At the r2SCAN+rVV10 level, a platinum atom occupying a zinc lattice site in ordered Mg₀.₅Zn₀.₅Se (P-4m2) (an ordered alloy) (remark: this charge state isn't settled) shows a closest platinum–selenium distance, charge state +1 of 2.49 Å and a displacement of Pt from the lattice site in charge state +1 of 0.01 Å.